Computed values

PbSiGe₁₀ [#1]; vdW-DF; alloy formation enthalpy from the P21 parent compounds PbGe₅ and SiGe₅: 18.77 meV per atom